DFT results

compound  symmetry  case  functional  remark  result  experiment
CV2  P-3m1  -  r²SCAN  -  lattice parameter a 2.877 Å; lattice constant c 4.502 Å  a = 2.906, c = 4.597 Å (Mo2C type, pseudohexagonal)
ordered Ta0.5Nb0.5Co2  P-6m2  Va_{Co} (q = 0) (site 3 of 3), 36-atom supercell  r²SCAN  -  average DOS within approximately ±0.4 eV of the Fermi level 1.150 states/eV per atom; near-E_F spin polarization -14.44 %; M_tot per cell 41.98 μB; largest local spin magnetic moment μ_spin 1.804 μB  -
Cd3HgSeTe3  Cm  (010) surface, 6.8 Å film  HSE06  -  surface energy γ 0.23 J m-2  -
Cd8S2O3SeTe2  Pmm2  -  SevenNet-0 (machine-learned potential)  doubtful: it relaxed to a cell whose proportions differ from the given one's by over 8%  enthalpy of formation -0.66 eV per atom  -
TiMo2Si2C5  P3m1  In_{Si} (site 1 of 2), substituted fraction x = 1/8  PBEsol  -  substitution energy 2.71 eV  -
Pb2SnSSe2  Cm  -  HSE06  -  calculated bandgap energy 0.41 eV  -
RuCoNi2Si8  I4/mmm  Va_{Si} (q = 0) (site 1 of 2), 24-atom supercell  r²SCAN  -  mean outward relaxation of the nearest neighbours around the defect -0.012 Å; largest displacement of a host atom 0.185 Å  -
Sc3Ga2Al3N8  P3m1  Va_{Ga} (q = 0) (site 1 of 2), 64-atom supercell  r²SCAN  -  M_tot per cell 3 μB; largest local spin magnetic moment μ_spin 0.662 μB  -
MgPbBr4  P2/m  -  HSE06+D3  -  calculated smallest direct gap 4.484 eV; directional harmonic mean hole mass ⟨1/m_h*⟩⁻¹ 0.869 mₑ  -
SrMg5TeSe5  P1  -  r²SCAN  -  enthalpy of formation -1.48 eV per atom  -
Ca2Zn4Al3Sn  C222  -  PBEsol  doubtful: it relaxed to a cell whose proportions differ from the given one's by over 8%  enthalpy of formation -0.31 eV per atom  -
AuAlS2  C2/c  (001) surface, 5.8 Å film  HSE06  -  calculated bandgap energy 3.02 eV  -
Ni6ZnGa8(0001) surface  R-3  film thickness 9.7 Å  N12  -  work function φ 4.08 eV  -
ferrous selenate (FeSeO4)  Pmn2_1  -  r²SCAN  not the ground state  electron effective mass 0.42 mₑ  -
hexagonal zinc thioindate  P6_3mc  2D sheet, layer number N = 1  rev-vdW-DF2  -  mean nearest-neighbor separation 2.434 Å; distance between the outermost atomic planes 9.551 Å; lattice parameter a 3.893 Å  -
GaAlAsSb  P3m1  neutral Al-on-As antisite, 36-atom cell, from the pure elements  r²SCAN  -  formation energy 2.46 eV  -